bare (110) face of RuAl, surface Ru atom (bonded to H, 6 Al and 4 Ru, and to C of the adsorbate; level with the adsorbate-free surface's top heavy atom; one of 4 alike) beside intact adsorbed Ta(NMe2)5, coverage 1.00 per nm² by RPBE ΔSCF on r2SCAN+rVV10 geometries (remark: its lab check passed, but had no case like this; at best metastable, as a reacted form is lower) → Ru 3d5/2 binding energy shift relative to the substrate peak -0.05 eV